Simulation summary

Compound	Case	Functional	Remark	Bond length Mo-H [Å]	Shortest bond length Mo-Mo [Å]	Longest bond length Mo-Mo [Å]	Bond length Mo-C (to the adsorbate) [Å]	Bond length Mo-Ga (to the adsorbate) [Å]
bare Mo(110)	surface Mo atom (bonded to H and 10 Mo, and to C and Ga of the adsorbate; 0.1 Å above the adsorbate-free surface's top heavy atom; one of 2 alike) beside intact adsorbed GaEt3, coverage 0.89 per nm²	r2SCAN+rVV10	at best metastable, as a reacted form is lower	2.08	2.71	3.18	2.60	2.69